Computed values

Crystal	Symmetry	System	Theory	Result	expt.
Ga2SeS	P3m1	-	an optimally tuned hybrid (PBE-based)	optimally tuned short-range exact-exchange fraction 33.3 %; Wannier function spread (tuning orbital) 4.42 Å²	-
intermetallic CaNi2Al	P6_3/mmc, #194	-	DFT (r2SCAN)	root mean square Fermi velocity 5.97 10⁵ m/s; Drude plasma frequency for E ∥ a 6.32 eV; Drude plasma frequency for E ∥ b 6.32 eV; plasma energy along the c direction 3.26 eV	-
NaTl-type LiCd	Fd-3m	-	DFT (r2SCAN)	E_form -0.26 eV/atom	-
(131)-oriented Y6GaSe2S3 surface	C2/m, #12	-	r2SCAN+rVV10	E_surf 0.86 J/m^2	-
(10-11)-oriented AlB2-type niobium diboride surface	P6/mmm, #191	-	the study of adsorption in BEEF-vdW (on RPBE's structures)	standard deviation of the hydrogen adsorption energy over the BEEF-vdW ensemble 0.07 eV	-
γ-magnesium orthosilicate	-	-	DFT (r2SCAN)	modulus of elasticity in shear 129 GPa; modulus of elasticity 316 GPa	shear modulus = 119 GPa (ringwoodite, anhydrous); Mg2SiO4 (orthorhombic, Pnma): Young's modulus = 201 GPa (293 K, polycrystal average from single-crystal data)
Ba3Mn2O8	R-3m	(10-11) surface	DFT (r2SCAN)	E_surf 0.66 J/m^2	-
Cd5ZnO6 (cadmium zinc oxide)	C2/m, #12	-	DFT (r2SCAN)	E_form -1.28 eV/atom	-
Hf7TaC8 (hafnium tantalum carbide)	Fm-3m, #225	-	DFT (r2SCAN)	elongation of the equilibrium morphology 1; flatness of the equilibrium crystal habit 1; area fraction of the dominant facet family in the Wulff shape 100 %; area-averaged γ of the equilibrium crystal shape (ECS) 1.822 J/m^2; nanoparticle formation energy (size 5 nm) -0.852 eV/atom; sphericity of the Wulff shape 0.81	-
V3C2	Cmcm	temperature: 1600	PET-MAD, by classical dynamics at 300 K	αL(300 K) from MD with a universal MLIP 8.8 ppm/K	-
Cd2Ti3O8	P63mc	-	DFT (r2SCAN)	modulus of elasticity in shear 40 GPa; modulus of elasticity 109 GPa	-
yttrium sesquitelluride (Y2Te3)	Fddd, #70	(010)-oriented surface	r2SCAN+rVV10	electron affinity at the semilocal level 4.27 eV; ionisation potential from a semi-local functional 5.14 eV	-